Computed values

Compound  Space group  Case  Functional  Remark  Result
MnP-type NiSi  Pnma, no. 62  substitutional W on the Ni site  RPBE  not checked against measurements  minimum principal component of the elastic dipole tensor (positive = expansive) 5.2 eV; second-largest principal component of the elastic dipole tensor (positive if the defect expands the lattice) 8.9 eV; highest principal component of the elastic dipole tensor, P_max (positive for expansion of the host) 11.2 eV
Au  Fm-3m, no. 225  monovacancy adjacent to a substitutional Mn impurity, in the lowest form on its migration path  r²SCAN  a rival form or path lies close; the same calculation in PBEsol missed its lab check  minimum principal component of the elastic dipole tensor (positive = expansive) -9.3 eV; second-largest principal component of the elastic dipole tensor (positive if the defect expands the lattice) -9.1 eV; highest principal component of the elastic dipole tensor, P_max (positive for expansion of the host) -9.1 eV
wurtzite AlN  P6₃mc, no. 186  H interstitial, in the lowest form on its migration path  r²SCAN  not checked against measurements  lowest principal elastic dipole moment at charge -1 and EF = Ev (positive sign: defect expands the lattice) 2.5 eV; intermediate principal double-force moment of the defect (elastic dipole, positive = expansive), charge -1, Fermi level at the top of the valence band 6.7 eV; maximum eigenvalue of the elastic dipole tensor Pij for q = -1 and EF = E_VBM (positive = expansive) 6.7 eV
rock-salt TiN  -  missing Ti atom adjacent to substitutional Sn on the Ti site, in the lowest form on its migration path  PBEsol  a rival form or path lies close; not checked against measurements  minimum principal component of the elastic dipole tensor (positive = expansive) 5.7 eV; second-largest principal component of the elastic dipole tensor (positive if the defect expands the lattice) 6.8 eV; highest principal component of the elastic dipole tensor, P_max (positive for expansion of the host) 7.7 eV
bixbyite In₂O₃  -  missing In atom adjacent to substitutional Ti on the In site, in its lowest form at each charge  DD-r2SCAN  not checked against measurements  lowest principal elastic dipole moment at charge -2 and EF = Ev (positive sign: defect expands the lattice) -5.8 eV; intermediate principal double-force moment of the defect (elastic dipole, positive = expansive), charge -2, Fermi level at the top of the valence band -1.5 eV; maximum eigenvalue of the elastic dipole tensor Pij for q = -2 and EF = E_VBM (positive = expansive) 2.5 eV
B20 CoSi  -  substitutional P on the Co site  PBEsol  not checked against measurements  minimum principal component of the elastic dipole tensor (positive = expansive) 4.8 eV; second-largest principal component of the elastic dipole tensor (positive if the defect expands the lattice) 10.5 eV; highest principal component of the elastic dipole tensor, P_max (positive for expansion of the host) 18.5 eV
monoclinic Ga₂O₃  -  substitutional Si on the Ga site adjacent to substitutional C on the O site, in its lowest form at each charge  DD-r2SCAN  not checked against measurements  lowest principal elastic dipole moment at charge -1 and EF = Ev (positive sign: defect expands the lattice) 1.4 eV; intermediate principal double-force moment of the defect (elastic dipole, positive = expansive), charge -1, Fermi level at the top of the valence band 2.9 eV; maximum eigenvalue of the elastic dipole tensor Pij for q = -1 and EF = E_VBM (positive = expansive) 7.5 eV
alpha-Ti  P6₃/mmc, no. 194  monovacancy adjacent to a substitutional Mo impurity, in the lowest form on its migration path  RPBE  a rival form or path lies close; the same calculation in PBEsol missed its lab check  minimum principal component of the elastic dipole tensor (positive = expansive) -10.3 eV; second-largest principal component of the elastic dipole tensor (positive if the defect expands the lattice) -7.8 eV; highest principal component of the elastic dipole tensor, P_max (positive for expansion of the host) 0.1 eV
anatase TiO₂  -  missing Ti atom adjacent to substitutional W on the Ti site, in the lowest form on its migration path  HSE06  not checked against measurements  lowest principal elastic dipole moment at charge -2 and EF = Ev (positive sign: defect expands the lattice) -0.1 eV; intermediate principal double-force moment of the defect (elastic dipole, positive = expansive), charge -2, Fermi level at the top of the valence band 11.4 eV; maximum eigenvalue of the elastic dipole tensor Pij for q = -2 and EF = E_VBM (positive = expansive) 15.4 eV
c-Si  -  monovacancy adjacent to a substitutional N impurity, in the lowest form on its migration path  PBEsol  the same calculation in r2SCAN missed its lab check  lowest principal value of the force dipole tensor at defect charge q = 0 (positive when it dilates the crystal) -36.7 eV; intermediate eigenvalue of the elastic dipole tensor in charge state 0 (positive for lattice expansion) -23.5 eV; maximum eigenvalue of the elastic dipole tensor Pij for q = 0 (positive = expansive) -4.6 eV
β-Si₃N₄  -  O interstitial adjacent to substitutional C on the N site, in its lowest form at each charge  HSE06  the supercell may bias an open shell's anisotropy; not checked against measurements  lowest principal value of the force dipole tensor at defect charge q = 0 (positive when it dilates the crystal) 5.1 eV; intermediate eigenvalue of the elastic dipole tensor in charge state 0 (positive for lattice expansion) 7.3 eV; maximum eigenvalue of the elastic dipole tensor Pij for q = 0 (positive = expansive) 11.4 eV
rock-salt MgO  -  missing Mg atom adjacent to substitutional Na on the Mg site, in its lowest form at each charge  HSE06  the supercell may bias an open shell's anisotropy; not checked against measurements  lowest principal elastic dipole moment at charge -1 and EF = Ev (positive sign: defect expands the lattice) 6.6 eV; intermediate principal double-force moment of the defect (elastic dipole, positive = expansive), charge -1, Fermi level at the top of the valence band 9.2 eV; maximum eigenvalue of the elastic dipole tensor Pij for q = -1 and EF = E_VBM (positive = expansive) 9.4 eV
baddeleyite-type HfO₂  -  substitutional Sn on the Hf site adjacent to substitutional F on the O site, in its lowest form at each charge  r²SCAN  not checked against measurements  lowest principal elastic dipole moment at charge +1 and EF = Ev (positive sign: defect expands the lattice) -4.6 eV; intermediate principal double-force moment of the defect (elastic dipole, positive = expansive), charge +1, Fermi level at the top of the valence band 2.0 eV; maximum eigenvalue of the elastic dipole tensor Pij for q = +1 and EF = E_VBM (positive = expansive) 2.9 eV
alpha-Al₂O₃  -  Ru interstitial, in the lowest form on its migration path  HSE06  a rival form or path lies close; the supercell may bias an open shell's anisotropy; not checked against measurements  lowest principal elastic dipole moment at charge +1 and EF = Ev (positive sign: defect expands the lattice) 19.0 eV; intermediate principal double-force moment of the defect (elastic dipole, positive = expansive), charge +1, Fermi level at the top of the valence band 21.2 eV; maximum eigenvalue of the elastic dipole tensor Pij for q = +1 and EF = E_VBM (positive = expansive) 36.5 eV
rutile SnO₂  -  substitutional N on the O site adjacent to substitutional N on the O site, in its lowest form at each charge  HSE06  the supercell may bias an open shell's anisotropy; not checked against measurements  lowest principal elastic dipole moment at charge +2 and EF = Ev (positive sign: defect expands the lattice) 3.3 eV; intermediate principal double-force moment of the defect (elastic dipole, positive = expansive), charge +2, Fermi level at the top of the valence band 8.4 eV; maximum eigenvalue of the elastic dipole tensor Pij for q = +2 and EF = E_VBM (positive = expansive) 16.5 eV
wurtzite ZnO  P63mc  N on O's site, in its lowest form at each charge  r²SCAN  not checked against measurements  lowest principal value of the force dipole tensor at defect charge q = 0 (positive when it dilates the crystal) -1.8 eV; intermediate eigenvalue of the elastic dipole tensor in charge state 0 (positive for lattice expansion) 1.0 eV; maximum eigenvalue of the elastic dipole tensor Pij for q = 0 (positive = expansive) 1.3 eV
InGaZnO4  P2/m  Si on Ga's site next to Zn on Ga's site, with its cations ordered, in its lowest form at each charge  DD-r2SCAN  not checked against measurements  lowest principal value of the force dipole tensor at defect charge q = 0 (positive when it dilates the crystal) -2.9 eV; intermediate eigenvalue of the elastic dipole tensor in charge state 0 (positive for lattice expansion) -2.1 eV; maximum eigenvalue of the elastic dipole tensor Pij for q = 0 (positive = expansive) 3.2 eV
alpha-quartz SiO₂  P3₂21, no. 154  substitutional Sc on the Si site, in its lowest form at each charge  r²SCAN  not checked against measurements  lowest principal elastic dipole moment at charge -1 and EF = Ev (positive sign: defect expands the lattice) 1.1 eV; intermediate principal double-force moment of the defect (elastic dipole, positive = expansive), charge -1, Fermi level at the top of the valence band 4.5 eV; maximum eigenvalue of the elastic dipole tensor Pij for q = -1 and EF = E_VBM (positive = expansive) 10.0 eV
4H-SiC  -  N interstitial adjacent to substitutional P on the C site, in its lowest form at each charge  r²SCAN  the pair may not be bound; not checked against measurements  lowest principal elastic dipole moment at charge +2 and EF = Ev (positive sign: defect expands the lattice) 1.9 eV; intermediate principal double-force moment of the defect (elastic dipole, positive = expansive), charge +2, Fermi level at the top of the valence band 29.2 eV; maximum eigenvalue of the elastic dipole tensor Pij for q = +2 and EF = E_VBM (positive = expansive) 48.3 eV
zinc-blende GaP  F-43m, no. 216  H interstitial adjacent to a missing P atom, in its lowest form at each charge  r²SCAN  not checked against measurements  lowest principal value of the force dipole tensor at defect charge q = 0 (positive when it dilates the crystal) -12.7 eV; intermediate eigenvalue of the elastic dipole tensor in charge state 0 (positive for lattice expansion) -9.5 eV; maximum eigenvalue of the elastic dipole tensor Pij for q = 0 (positive = expansive) 2.3 eV
Ag  Fm-3m  Si on Ag's site next to a vacancy of Ag, in the lowest form on its migration path  RPBE  a rival form or path lies close; the same calculation in PBEsol missed its lab check  minimum principal component of the elastic dipole tensor (positive = expansive) -4.7 eV; second-largest principal component of the elastic dipole tensor (positive if the defect expands the lattice) -3.7 eV; highest principal component of the elastic dipole tensor, P_max (positive for expansion of the host) -3.5 eV
wurtzite GaN  -  missing N atom adjacent to substitutional Mg on the Ga site, in its lowest form at each charge  HSE06  not checked against measurements  lowest principal value of the force dipole tensor at defect charge q = 0 (positive when it dilates the crystal) 0.6 eV; intermediate eigenvalue of the elastic dipole tensor in charge state 0 (positive for lattice expansion) 0.6 eV; maximum eigenvalue of the elastic dipole tensor Pij for q = 0 (positive = expansive) 0.9 eV
hexagonal La₂O₃  -  substitutional vanadium on the La site, in its lowest form at each charge  r²SCAN  not checked against measurements  lowest principal elastic dipole moment at charge +2 and EF = Ev (positive sign: defect expands the lattice) -5.6 eV; intermediate principal double-force moment of the defect (elastic dipole, positive = expansive), charge +2, Fermi level at the top of the valence band -5.6 eV; maximum eigenvalue of the elastic dipole tensor Pij for q = +2 and EF = E_VBM (positive = expansive) 9.0 eV
C  Fd-3m  Rh on C's site, in its lowest form at each charge  HSE06  -  lowest principal value of the force dipole tensor at defect charge q = 0 (positive when it dilates the crystal) 30.9 eV; intermediate eigenvalue of the elastic dipole tensor in charge state 0 (positive for lattice expansion) 30.9 eV; maximum eigenvalue of the elastic dipole tensor Pij for q = 0 (positive = expansive) 43.5 eV